## OH- and NH-terminated β-Si$_3$N$_4$(0001) (6.0 OH/nm², 6.0 NH/nm²), reaction O-H* + HfCpCl3 → O-Hf(C5H5)Cl2* + HCl (HfCpCl3 = trichloro(cyclopentadienyl)hafnium), slab cell with a surface area of 1.50 nm²
HSE06-D3(BJ)//r2SCAN+rVV10 results
remark: r2SCAN+rVV10 missed its lab check on barriers; the slab has a lower form
energy of the transition state with respect to the separated reactants: -0.18 eV

## amorphous SiO2 with 4.1 OH per nm², reaction [C7H17NO2Si]H* + MoO2Cl2 → [C7H17NO2Si]MoO2Cl* + HCl at a full inhibitor layer of (3-aminopropyl)triethoxysilane (bound by APTES + H* → SiC7H18NO2* + C2H6O; 1.4 per nm²), 1.45 nm² cell
optB88-vdW//r2SCAN+rVV10 results
remark: not checked against measurements; one patch of a glass that a learned potential made; the slab has a lower form
energy of the transition state with respect to the separated reactants: 0.35 eV
E$_{TS}$ − E$_{IS}$, with the adsorbed state as initial state (IS): 1.37 eV
final-state energy with products adsorbed, relative to reactants at infinite separation: -0.16 eV
reaction energy from the separated reactants to the separated products: 0.28 eV

## amorphous Al2O3 with 7.2 OH per nm², reaction O-H* + AlMe2(OiPr) → O-AlMe2* + iPrOH (AlMe2(OiPr) = isopropoxodimethylaluminium) at a full inhibitor layer of acetylacetone (enol) (bound by Hacac + OH* → C5H7O2* + H2O; 3.6 per nm²), 1.11 nm² cell
rev-vdW-DF2//r2SCAN+rVV10 results
remark: not checked against measurements; one patch of a glass that a learned potential made; the slab has a lower form
energy of the transition state with respect to the separated reactants: 0.82 eV
E$_{TS}$ − E$_{IS}$, with the adsorbed state as initial state (IS): 2.25 eV
inhibitor-induced shift in transition-state energy (inhibited minus uninhibited surface, each at its best site): 2.97 eV
final-state energy with products adsorbed, relative to reactants at infinite separation: -0.35 eV
reaction energy from the separated reactants to the separated products: -0.80 eV

## Ru (0001), bare, reaction HfCp(NMe2)3 → C11H22HfN3* + H* (by C-H scission; HfCp(NMe2)3 = (cyclopentadienyl)tris(dimethylamido)hafnium) at a full inhibitor layer of trichloro(propyl)silane (bound by Si(nPr)Cl3 → SiC3H7Cl* + 2 Cl*; 1.3 per nm²), less one molecule per cell,, slab cell with a surface area of 1.57 nm²
rev-vdW-DF2//r2SCAN+rVV10 results
remark: not checked against measurements; the inhibitors move aside, over an unknown barrier
energy of the transition state with respect to the separated reactants: -2.58 eV
E$_{TS}$ − E$_{IS}$, with the adsorbed state as initial state (IS): 0.38 eV
inhibitor-induced shift in transition-state energy (inhibited minus uninhibited surface, each at its best site): -0.25 eV
final-state energy with products adsorbed, relative to reactants at infinite separation: -3.47 eV